Calculated properties

With r2SCAN+U, we obtain for orthorhombic La₂TbTiO₆ in Pmmm a formation energy per atom of -3.57 eV/atom.